| Compound | Case | Functional | Remark | Core-level In 3d5/2 binding-energy shift (relative to the substrate's own line) [eV] |
|---|---|---|---|---|
| adsorbate-free In₂O₃(111) in the bixbyite structure | surface In atom (bonded to 5 O, and to N of the adsorbate; 1.2 Å below the adsorbate-free surface's top heavy atom) beside intact adsorbed SiMe3(NMe2), coverage 0.56 per nm² | PBEsol ΔSCF on r2SCAN+rVV10 geometries | its lab check passed, but had no case like this | 0.11 |